{"formula": "NbMoV₂Se₈", "sg": "Pmmm, orthorhombic", "xc": "DFT (r2SCAN)", "remark": "doubtful: it includes the strain energy of another functional's geometry", "energy of formation [eV/atom]": -0.62}
{"formula": "ReMo₃O₁₂", "sg": "Pm, monoclinic", "xc": "DFT-PBE", "remark": "doubtful: it includes the strain energy of another functional's geometry", "energy of formation [eV/atom]": -1.79}
{"formula": "RuCoNi2", "sg": "F-43m", "xc": "DFT-PBE", "remark": "doubtful: it includes the strain energy of another functional's geometry", "energy of formation [eV/atom]": 0.24}
{"formula": "K4Co8Sn", "sg": "C2/m", "xc": "DFT-PBE", "energy of formation [eV/atom]": 0.58}